## cobalt at a Σ3 (112)[1-10] symmetrical tilt grain boundary in face-centered cubic copper, with 1.6 solute atoms per square nanometre
RPBE results
remark: the same calculation in r2SCAN missed its lab check; the solute's site lies off the boundary plane
segregation energy at the most favorable segregation site, referenced to the lowest-energy bulk Cu site (negative means segregation is favorable): 0.04 eV